formula, system, functional, remark, result
ZnTe, "substitutional cobalt on the zinc site (Co(Zn)), net spin 3 μB at charge 0 and 2 μB at charge -1", HISS, "from an extrapolated curve; such barriers missed their lab check, and real ones can be far lower", "classical electron-capture energy barrier from the crossing of the configuration-coordinate curves, initial charge 0 0.90 eV"
freestanding 1LG, "one impact of a neutral 25 eV F atom, incident along the normal, aimed at a point 0.1 Å from the highest C atom, on a line that passes 0.10 Å from C at the top and 1.36 Å from C at the top, slab at 0 K, depths below the host's highest atom, negative above it", r2SCAN molecular dynamics, "one trajectory, not a mean", kinetic energy of the projectile at t = 0.6 fs 26.30 eV; kinetic energy of the projectile at t = 4.4 fs 26.52 eV; kinetic energy of the projectile at t = 8.2 fs 26.15 eV; kinetic energy of the projectile at t = 12.7 fs 14.51 eV; kinetic energy of the projectile at t = 13.9 fs 5.71 eV; kinetic energy of the projectile at t = 34.8 fs 0.61 eV